Simulation summary

With r²SCAN, we obtain for V2NiPd (#123) a ΔH_f of -0.18 eV atom⁻¹.
Calculations on Y5ScAu6 (#71) with r²SCAN yield a bulk modulus B of 96 GPa.
With r²SCAN, we obtain for ScRhPtAu (Pmmm) an imaginary part of the interband dielectric function at 3 eV of 22 and an imaginary part of the interband dielectric function at 5 eV of 7.8.
With r²SCAN, we obtain for Na6RhF12 (#2) a N_V (300 K) of 8.7e+20 cm^-3, an E(VB) − E(VB−1) in the spin channel of the valence-band maximum of 0.08 eV and a separation of the valence-band edges of the two spin channels of 0.18 eV.
Calculations on Mg3Ni7B2 (#166) with r²SCAN yield a 3d orbital population per Ni atom (occupied states) of 8.9, a centre of gravity of the occupied Ni 3d states with respect to the Fermi energy of -1.99 eV, a 2p orbital population per B atom (occupied states) of 2.8 and a centre of gravity of the occupied B 2p states with respect to the Fermi energy of -4.60 eV.
With r2SCAN+U, we obtain for Sr2MnNpO6 (#14) a closest Np–O contact distance of 2.08 Å, a closest Mn–O contact distance of 2.13 Å and a closest Sr–O contact distance of 2.52 Å.
With r²SCAN, we obtain for RbIrIO6 (#149) an electron DOS effective mass of 7.8 m0, an effective density of states for electrons at T = 300 K of 5.5e+20 cm^-3, an energy offset of the next same-spin conduction band of 1.51 eV, an absolute energy difference between the majority- and minority-spin conduction band edges of 1.36 eV, a hole effective mass m_p* of 3.6 m0 and a hole DOS mass m_dh of 2.6 m0.
Calculations on Ba4Rh3O10 (P21/c) with r²SCAN yield a bulk modulus B of 101 GPa.
Calculations on Gd3CI3 (P21/m) with r2SCAN+rVV10 yield a maximum local spin magnetic moment μ_spin within a sphere of 7.04 Bohr magnetons.
Calculations on Ca2B8O13(OH)2 (#2) with r²SCAN yield an elastic constant C44 of 23.7 GPa, an elastic constant C55 of 49.7 GPa, an elastic constant C66 of 44.7 GPa, an elastic constant C14 of 2.6 GPa, an elastic constant C15 of 9.7 GPa and an elastic constant C16 of -8.9 GPa.
With r²SCAN, we obtain for Tm3FeSi3 (C2/m) a plasma energy ħω_p of 1.33 eV, an RMS Fermi velocity of 1.68 ×10⁵ m/s, a ρ·λ of 51.0 ×10⁻¹⁶ Ω m², a lowest plasma frequency ω_p of 1.11 eV, a ħω_p (max) of 1.51 eV and a ρ × λ (best axis) of 40.5 ×10⁻¹⁶ Ω m².
With r²SCAN, we obtain for Ac3Ta2N5S2 (#139) an effective mass of electrons in the (001) plane of 0.14 m0.
With r2SCAN+U, we obtain for CaLa2CoO6 (#14) an electric field gradient V_zz at Ca of -0.40 ×10²¹ V/m², a η_Q(Ca) of 0.79, an unsigned quadrupole coupling constant (QCC) of Ca of 0.390 MHz, a highest-frequency Ca NQR line of 0.078 MHz, an electric field gradient V_zz at La of -11.8 ×10²¹ V/m² and a η_Q(La) of 0.17.
Calculations on Ni2In-type CaH2 with r²SCAN yield a conduction-band effective mass of 0.54 m0.
With HSE, we obtain for Mg3Mn3O4(BO3)2 (#1) a largest sphere-integrated Mn moment magnitude of 4.09 Bohr magnetons.
With r2SCAN+U+rVV10, we obtain for TlFeCl3 (#15) an effective electron mass at 17° to the [10−1] direction of 14 m0 and an effective electron mass at 9° to the [101] direction of 24 m0.